Simulation summary

compound & symmetry & theory & remark & N(E) within ~0.2 eV of E$_{F}$ [states/eV per atom] \\
\hline
VWMnGe & F-43m & PBEsol+SOC & not the ground state; doubtful & 0.829 \\
PtZrSe$_{2}$Te$_{2}$ & Cm, #8 & rev-vdW-DF2 & - & 0.264 \\